First-principles data

When Pu3Rb4Se8Th in R-3m, No. 166 is calculated with hybrid DFT (HSE06), the calculated bandgap Eg for a single spin orientation is 3.22 eV. We ran DFT (r2SCAN) on CaZn6Ge2 in P4/mmm and found that its Ca 3d PDOS at EF (states/eV/Ca atom) is 0.22, its Zn 3d PDOS at EF (states/eV/Zn atom) is 0.007, its Ge 4s PDOS at EF (states/eV/Ge atom) is 0.041 and its Ge 4p PDOS at EF (states/eV/Ge atom) is 0.26. We ran r²SCAN+rVV10 on RhSe4V in Pmn21, No. 31 and found that its average Rh Bader charge is 0.23 e, its average V Bader charge is 1.41 e and its average Se Bader charge is -0.41 e. We ran DFT (r2SCAN) on CeScSi-type GeTbTi and found that its imaginary part of the dielectric constant due to interband transitions at 0.5 eV is 25, its imaginary part of the dielectric constant due to interband transitions at 0.75 eV is 22, its imaginary part of the dielectric constant due to interband transitions at 1 eV is 20, its imaginary part of the dielectric constant due to interband transitions at 1.25 eV is 15, its imaginary part of the dielectric constant due to interband transitions at 1.5 eV is 18 and its imaginary part of the dielectric constant due to interband transitions at 2 eV is 19.